DFT results

With RPBE, we obtain for the orthorhombic Ni1 Si1 Ta1(101) surface (space group Pnma, No. 62) (remark: on (101), next to Ni and Ta) an activation barrier Ea for dissociating gaseous N2 on the surface, calculated with the RPBE functional of 0.18 eV, a RPBE energy barrier for N2 dissociation from the molecularly adsorbed state of 0.86 eV and a RPBE transition-state energy for N2 dissociation of 0.176 eV. Calculations on BaLa2ZnS5 (space group I4/mcm) with DFT-HSE06 yield a formation energy of -2.10 eV per atom. With DFT-r2SCAN, we obtain for monoclinic Br5 Cs1 Hg2 (space group P21/m, No. 11) a shear modulus μ of 4 GPa and an elastic modulus of 10 GPa. With DFT-r2SCAN, we obtain for hexagonal In1 Mg2 (space group P-62m, No. 189) a formation energy of -0.13 eV per atom. Calculations on beta-PrZnPO (space group R-3m, No. 166) with an optimally tuned hybrid (PBE-based) (remark: 4f levels left out) yield a theoretical Eg,dir − Eg,fund (OT hybrid functional) of 0.00 eV, a tuned short-range Hartree–Fock exchange fraction of 23.5 % and a Wannier spread Ω of the orbital used for tuning of 3.22 Å². Calculations on cubic Al2 C1 Ti6 (space group Fm-3m, No. 225) (non-spin-polarized) with DFT-r2SCAN yield a mass density of 4.21 g/cm^3, a cohesive energy (E_coh) of 5.21 eV per atom and a N(EF) of 2.154 per eV per atom. Calculations on the scheelite-type HfSiO4(001) surface with DFT-r2SCAN yield an E_vac − E_VBM of 7.77 eV. Calculations on rhombohedral Au1 K2 Zn1 (space group R3m, No. 160) with r2SCAN+rVV10 yield an elongation of the equilibrium crystal habit of 1, a particle flatness (Wulff model) of 2.65, a surface area fraction of the dominant form on the equilibrium crystal shape of 54 %, an average surface energy of the equilibrium crystal shape of 0.23 J/m², a nanoparticle formation energy (size 5 nm) of -0.064 eV per atom and a Wulff crystal sphericity of 0.80.